Simulation summary

[r2SCAN+rVV10] orthorhombic Cs2AgVSe4 in #70: electric field gradient V_zz at V = 1.61 ×10²¹ V/m², asymmetry parameter of the electric field gradient at V = 0.45, absolute value of eQV_zz/h at the vanadium nucleus = 2.02 MHz, highest-frequency V NQR line = 0.424 MHz, electric field gradient V_zz at Se = -8.73 ×10²¹ V/m², asymmetry parameter of the electric field gradient at Se = 0.83
[r2SCAN+U] orthorhombic KTiF4 in #62: electric field gradient V_zz at Ti = 3.33 ×10²¹ V/m², asymmetry parameter of the electric field gradient at Ti = 0.03, absolute value of eQV_zz/h at the titanium nucleus = 19.9 MHz, highest-frequency Ti NQR line = 4.26 MHz
[r2SCAN+rVV10] orthorhombic AcI2Cl in #63: electric field gradient V_zz at Ac = -16.1 ×10²¹ V/m², asymmetry parameter of the electric field gradient at Ac = 0.04, electric field gradient V_zz at I = -7.38 ×10²¹ V/m², asymmetry parameter of the electric field gradient at I = 0.91, absolute value of eQV_zz/h at the iodine nucleus = 123 MHz, highest-frequency I NQR line = 33.0 MHz
[r2SCAN+rVV10] trigonal KNaZrCl6 in #163: electric field gradient V_zz at K = 0.039 ×10²¹ V/m², asymmetry parameter of the electric field gradient at K = 0.00, absolute value of eQV_zz/h at the potassium nucleus = 0.056 MHz, highest-frequency K NQR line = 0.028 MHz, electric field gradient V_zz at Na = 0.198 ×10²¹ V/m², asymmetry parameter of the electric field gradient at Na = 0.00
[r2SCAN] Sr4CaAg in C2/c: electric field gradient V_zz at Ca = 0.49 ×10²¹ V/m², asymmetry parameter of the electric field gradient at Ca = 0.83, absolute value of eQV_zz/h at the calcium nucleus = 0.481 MHz, highest-frequency Ca NQR line = 0.095 MHz, electric field gradient V_zz at Ag = 3.65 ×10²¹ V/m², asymmetry parameter of the electric field gradient at Ag = 0.83
[r2SCAN] cubic CuMn4S8 in #216: electric field gradient V_zz at Cu = 0.00 ×10²¹ V/m², electric field gradient V_zz at Mn = -0.31 ×10²¹ V/m², asymmetry parameter of the electric field gradient at Mn = 0.00, absolute value of eQV_zz/h at the manganese nucleus = 2.46 MHz, highest-frequency Mn NQR line = 0.737 MHz
[r2SCAN] tetragonal CaLa2Sc2In5 in #127: electric field gradient V_zz at Ca = -0.76 ×10²¹ V/m², asymmetry parameter of the electric field gradient at Ca = 0.00, absolute value of eQV_zz/h at the calcium nucleus = 0.751 MHz, highest-frequency Ca NQR line = 0.161 MHz, electric field gradient V_zz at La = 9.78 ×10²¹ V/m², asymmetry parameter of the electric field gradient at La = 0.43
[r2SCAN] rhombohedral Ba2PtSnO6 in #166: electric field gradient V_zz at Sn = -0.24 ×10²¹ V/m², asymmetry parameter of the electric field gradient at Sn = 0.00
[r2SCAN] V2MoRh in P4/mmm: electric field gradient V_zz at V = 0.40 ×10²¹ V/m², asymmetry parameter of the electric field gradient at V = 0.00, absolute value of eQV_zz/h at the vanadium nucleus = 0.505 MHz, highest-frequency V NQR line = 0.108 MHz, electric field gradient V_zz at Mo = 6.93 ×10²¹ V/m², asymmetry parameter of the electric field gradient at Mo = 0.00
[r2SCAN+rVV10] orthorhombic CsLi2I2Cl in #63: electric field gradient V_zz at Cl = -2.85 ×10²¹ V/m², asymmetry parameter of the electric field gradient at Cl = 0.60, absolute value of eQV_zz/h at the chlorine nucleus = 5.62 MHz, highest-frequency Cl NQR line = 2.98 MHz
[r2SCAN] hexagonal Zr3NiPt2Zn3 in #189: electric field gradient V_zz at Zr = -3.85 ×10²¹ V/m², asymmetry parameter of the electric field gradient at Zr = 0.88, absolute value of eQV_zz/h at the zirconium nucleus = 16.4 MHz, highest-frequency Zr NQR line = 4.42 MHz, electric field gradient V_zz at Ni = 1.11 ×10²¹ V/m², asymmetry parameter of the electric field gradient at Ni = 0.00
[r2SCAN+U] rhombohedral Cs2NiU3O12 in #166: electric field gradient V_zz at Cs = 1.46 ×10²¹ V/m², asymmetry parameter of the electric field gradient at Cs = 0.00, absolute value of eQV_zz/h at the cesium nucleus = 0.121 MHz, highest-frequency Cs NQR line = 0.026 MHz, electric field gradient V_zz at Ni = 0.11 ×10²¹ V/m², asymmetry parameter of the electric field gradient at Ni = 0.00
[r2SCAN] trigonal BiZrNbO6 in #163: electric field gradient V_zz at Bi = -3.79 ×10²¹ V/m², asymmetry parameter of the electric field gradient at Bi = 0.00, absolute value of eQV_zz/h at the bismuth nucleus = 38.6 MHz, highest-frequency Bi NQR line = 6.44 MHz, electric field gradient V_zz at Zr = 5.74 ×10²¹ V/m², asymmetry parameter of the electric field gradient at Zr = 0.00
[r2SCAN] orthorhombic perovskite ZnGeO3: electric field gradient V_zz at Zn = -4.52 ×10²¹ V/m², asymmetry parameter of the electric field gradient at Zn = 0.20, absolute value of eQV_zz/h at the zinc nucleus = 13.3 MHz, highest-frequency Zn NQR line = 3.97 MHz, electric field gradient V_zz at Ge = 3.31 ×10²¹ V/m², asymmetry parameter of the electric field gradient at Ge = 0.92
[r2SCAN] AgAlCr4S8 in F-43m: electric field gradient V_zz at Cr = -0.59 ×10²¹ V/m², asymmetry parameter of the electric field gradient at Cr = 0.34, absolute value of eQV_zz/h at the chromium nucleus = 2.14 MHz, highest-frequency Cr NQR line = 1.09 MHz
[r2SCAN] rhombohedral Zr2SnP in #160: electric field gradient V_zz at Sn = -25.1 ×10²¹ V/m², asymmetry parameter of the electric field gradient at Sn = 0.00, electric field gradient V_zz at P = 0.34 ×10²¹ V/m², asymmetry parameter of the electric field gradient at P = 0.00